Computed values

[r²SCAN] tetragonal Sc2Rh5ZnB2 (space group P4/mbm, tetragonal): net magnetic moment μ = 0.00 μB/atom
[HSEsol] triclinic Ag2HgSnTeS3 (space group P1, triclinic): net magnetic moment μ = 0.00 μB/atom
[r2SCAN+rVV10] cubic CaIn (space group Pm-3m, cubic): net magnetic moment μ = 0.00 μB/atom
[r2SCAN+rVV10] Ca3Au (space group Pnma): net magnetic moment μ = 0.00 μB/atom
[optB86b-vdW] orthorhombic ZrGeTe4 (space group Cmc21, orthorhombic): net magnetic moment μ = 0.00 μB/atom
[r²SCAN] triclinic Hf7N8 (space group P-1, triclinic): net magnetic moment μ = 0.00 μB/atom
[HSE06] Zn2SiS4 (space group I-42m): net magnetic moment μ = 0.00 μB/atom
[HSE06] spinel Mg2GeO4: net magnetic moment μ = 0.00 μB/atom